Simulation summary

Calculations on a surface Ru atom (bonded to 6 Al and 4 Ru, and to 3 C and Ru of the adsorbate; 0.4 Å above the adsorbate-free surface's top heavy atom) beside intact adsorbed Ru(EtCp)2 on clean RuAl(110) (adsorbed at an areal density of 1.00/nm²) with PBEsol ΔSCF on r2SCAN+rVV10 geometries (remark: its lab check passed, but had no case like this; partly dissociated, with a bond stretched by over 18%; at best metastable, as a reacted form is lower) yield a Ru 3d5/2 core-level shift with respect to the substrate line of 0.76 eV.